DFT results

When a dilute Sn solute in Hf2AlGe3 (Amm2) is calculated with r2SCAN, the Ge-site substitutional solution enthalpy of Sn is 0.38 eV, the ΔH$_{sol}$(Sn on Ge site) at saturation is 0.38 eV and the volume change per Sn atom substituting for Ge is 7.1 Å^3.